Task: estimate the HSE06 result for YScIn2N4 (space group P4mm) (-2% biaxial strain in the (001) plane).
Answer: relative change in the (001) interplanar spacing 1.938 %

Q: What does r2SCAN give for Nb2 Pd1 (space group #140) (-0.8% biaxial strain parallel to (001))?
A: The relative change in the (001) interplanar spacing is 0.599 %.

Q: What does HSE06 give for Cs2 F5 Mo1 (space group #123) (-1.5% biaxial strain parallel to (001)) (remark: not the ground state)?
A: The relative change in the (001) interplanar spacing is 0.315 %.

Task: estimate the r2SCAN result for Ca1 Sb1 Sn2 (space group #123) (-1.5% biaxial strain parallel to (001)).
Answer: relative change in the (001) interplanar spacing 1.530 %

Task: estimate the r2SCAN result for In2SnS (space group I-42d) (-1.5% biaxial strain in the (001) plane).
Answer: relative change in the (001) interplanar spacing 1.619 %

Task: estimate the HSE06 result for Ca1 Cu1 F1 Te1 (space group #129) (+0.75% biaxial strain parallel to (001)).
Answer: relative change in the (001) interplanar spacing -0.813 %

Q: What does PBEsol give for Ba1 O3 Zr1 (space group #140) (+1.5% biaxial strain parallel to (001))?
A: The relative change in the (001) interplanar spacing is -0.819 %.

Q: What does r2SCAN give for Ti2 W1 (space group #139) (-1.5% biaxial strain parallel to (001))?
A: The relative change in the (001) interplanar spacing is 1.851 %.

Q: What does r2SCAN give for Ge1 O4 Sn1 (space group #119) (-1% biaxial strain parallel to (001))?
A: The relative change in the (001) interplanar spacing is 1.115 %.

Task: estimate the r2SCAN result for Ge1 In2 Te1 (space group #122) (-0.8% biaxial strain parallel to (001)).
Answer: relative change in the (001) interplanar spacing 0.837 %

Q: What does r2SCAN give for Al3 Rh2 Ti1 (space group #123) (-0.75% biaxial strain parallel to (001))?
A: The relative change in the (001) interplanar spacing is 1.065 %.

Q: What does r2SCAN give for K3 O4 V1 (space group #121) (+1% biaxial strain parallel to (001))?
A: The relative change in the (001) interplanar spacing is -1.532 %.

Q: What does r2SCAN give for Pd8 S1 Te1 (space group #81) (-2.4% biaxial strain parallel to (001))?
A: The relative change in the (001) interplanar spacing is 3.933 %.

Q: What does r2SCAN give for Mg1 O2 Zn1 (space group #141) (-0.75% biaxial strain parallel to (001))?
A: The relative change in the (001) interplanar spacing is 0.744 %.

Q: What does r2SCAN give for Ge2 Rh2 Ti1 (space group #139) (+1% biaxial strain parallel to (001))?
A: The relative change in the (001) interplanar spacing is -0.843 %.

Q: What does HSE06 give for Al1 N4 Sc3 (space group #139) (+1% biaxial strain parallel to (001))?
A: The relative change in the (001) interplanar spacing is -0.612 %.

Q: What does HSE06 give for Cd1 Mg1 S4 Zn2 (space group #111) (+2% biaxial strain parallel to (001))?
A: The relative change in the (001) interplanar spacing is -2.551 %.

Task: estimate the r2SCAN+D3(BJ) result for TaNb3Se2 (space group P4mm) (+3% biaxial strain in the (001) plane).
Answer: relative change in the (001) interplanar spacing -2.033 %

Task: estimate the r2SCAN result for Ba1 O6 Sb2 (space group #123) (+1% biaxial strain parallel to (001)).
Answer: relative change in the (001) interplanar spacing -0.603 %

Task: estimate the HSE06 result for As1 Ga1 (space group #136) (+3.6% biaxial strain parallel to (001)).
Answer: relative change in the (001) interplanar spacing -1.607 %

Task: estimate the HSE06 result for Br1 Cs2 F5 K1 Mo1 (space group #107) (+3% biaxial strain parallel to (001)).
Answer: relative change in the (001) interplanar spacing -2.687 %

Q: What does r2SCAN give for Co2HfGa (space group P4/mmm) (-3% biaxial strain in the (001) plane)?
A: The relative change in the (001) interplanar spacing is 3.311 %.

Q: What does HSE06 give for In3 Na1 P2 Te2 (space group #115) (-2% biaxial strain parallel to (001))?
A: The relative change in the (001) interplanar spacing is 1.893 %.